DFT results

Formula & System & Theory & Remark & Result \\
\hline
a bilayer of SnSSe (Se-Sn-S from the bottom) on SnS2 in AbC CaB stacking & sites lettered from the bottom, anions in capitals, strained to a common lattice & HSE06-D3(BJ) on r²SCAN+rVV10 geometries & not checked against measurements & electrostatic potential difference (vacuum above minus vacuum below) -341.0 mV \\
HfSSe-on-SnS$_2$ bilayer, AbC AbC stacked, with the HfSSe layer ordered Se-Hf-S upward & sites lettered from the bottom, anions in capitals, strained to a common lattice & HSE06-D3(BJ) on r²SCAN+rVV10 geometries & not checked against measurements & electrostatic potential difference (vacuum above minus vacuum below) 53.8 mV \\
PtSSe/PtS$_2$ van der Waals bilayer midway between AbC AcB and AbC BaC stacking, upper PtSSe layer with Se facing PtS$_2$, S facing vacuum and Pt in between & sites lettered from the bottom, anions in capitals, strained to a common lattice & optB86b-vdW & not checked against measurements & electrostatic potential difference (vacuum above minus vacuum below) -529.9 mV \\
a parallel bilayer of GaSe-type AlSe on PtSe2 midway between AbC AbbA and AbC BccB stacking & sites lettered from the bottom, anions in capitals, strained to a common lattice & rev-vdW-DF2 & not checked against measurements & electrostatic potential difference (vacuum above minus vacuum below) 204.9 mV \\
a bilayer of WSSe (S-W-Se from the bottom) on WSSe (Se-W-S from the bottom) in AbA BcB stacking & at -4% biaxial strain, sites lettered from the bottom, anions in capitals & rev-vdW-DF2 & not checked against measurements & electrostatic potential difference (vacuum above minus vacuum below) -59.4 mV; rigid-layer shear mode frequency 15.8 cm^-1; interlayer breathing mode frequency in the rigid-layer approximation 26.9 cm^-1; VB splitting at K (top two bands) 62 meV; ΔV (electrostatic potential averaged over atomic sites, top layer − bottom layer) -57.6 mV \\
a bilayer of HfSSe (S-Hf-Se from the bottom) on ZrS2 midway between AbC AcB and AbC BaC stacking & sites lettered from the bottom, anions in capitals, strained to a common lattice & rev-vdW-DF2 & not checked against measurements & electrostatic potential difference (vacuum above minus vacuum below) 16.0 mV \\
a parallel bilayer of CdI2-type ZnBr2 on GaSe in AbbA BcA stacking & sites lettered from the bottom, anions in capitals, strained to a common lattice & HSE06-D3(BJ) on r²SCAN+rVV10 geometries & not checked against measurements & electrostatic potential difference (vacuum above minus vacuum below) 65.0 mV \\
parallel bilayer of H-WTe2 on PtS2 midway between AbC AbA and AbC BcB stacking & sites lettered from the bottom, anions in capitals, strained to a common lattice & HSE06-D3(BJ) on r²SCAN+rVV10 geometries & not checked against measurements & electrostatic potential difference (vacuum above minus vacuum below) 188.7 mV \\
parallel bilayer of GaSe-type GaTe in AbbA BccB stacking & sites lettered from the bottom, anions in capitals & r²SCAN+rVV10 & not checked against measurements & electrostatic potential difference (vacuum above minus vacuum below) -39.4 mV; ΔV (electrostatic potential averaged over atomic sites, top layer − bottom layer) -40.9 mV; electron transfer from the bottom layer to the top layer 1.19 ×10¹² cm⁻² \\
antiparallel bilayer of CdI2-type ZnBr2 on HfSe2 in AbC CbA stacking & sites lettered from the bottom, anions in capitals, strained to a common lattice & optB86b-vdW & not checked against measurements & electrostatic potential difference (vacuum above minus vacuum below) 105.1 mV \\
AbC BaC-stacked SnSSe on HfSe$_2$, with SnSSe ordered S-Sn-Se from the bottom & sites lettered from the bottom, anions in capitals, strained to a common lattice & optB86b-vdW & not checked against measurements & electrostatic potential difference (vacuum above minus vacuum below) 180.7 mV; rigid-layer shear mode frequency 13.4 cm^-1; interlayer breathing mode frequency in the rigid-layer approximation 28.3 cm^-1 \\
6-layer WSe$_2$ in AbA BcB AbA CaC AbA BcB stacking & sites lettered from the bottom, anions in capitals & HSE06-D3(BJ) on r²SCAN+rVV10 geometries & not checked against measurements & electrostatic potential difference (vacuum above minus vacuum below) -44.6 mV; vertical electric polarisation P_2D (upwards taken as positive) -0.395 pC/m \\
bilayer of GaSe-type Ga2SeTe (Te-Ga-Ga-Se from the bottom) on SnSe2 in AbC BccB stacking & sites lettered from the bottom, anions in capitals, strained to a common lattice & optB86b-vdW & not checked against measurements; rough, as the gap is nearly or fully closed & electrostatic potential difference (vacuum above minus vacuum below) 137.6 mV; rigid-layer shear mode frequency 14.4 cm^-1; interlayer breathing mode frequency in the rigid-layer approximation 25.6 cm^-1 \\
a bilayer of ZrSSe (S-Zr-Se from the bottom) on PtSe2 in AbC BaC stacking & sites lettered from the bottom, anions in capitals, strained to a common lattice & rev-vdW-DF2 & not checked against measurements & electrostatic potential difference (vacuum above minus vacuum below) -21.9 mV; rigid-layer shear mode frequency 14.9 cm^-1; interlayer breathing mode frequency in the rigid-layer approximation 31.6 cm^-1 \\
bilayer of GaSe-type Ga2SSe (S-Ga-Ga-Se from the bottom) midway between AbbA BaaB and AbbA CbbC stacking & sites lettered from the bottom, anions in capitals & rev-vdW-DF2 & not checked against measurements & electrostatic potential difference (vacuum above minus vacuum below) 501.8 mV \\
monolayer ZrSSe on monolayer GaSe, Se-Zr-S from the bottom, in AbbA AcB stacking & sites lettered from the bottom, anions in capitals, strained to a common lattice & HSE06-D3(BJ) on r²SCAN+rVV10 geometries & not checked against measurements & electrostatic potential difference (vacuum above minus vacuum below) -26.9 mV \\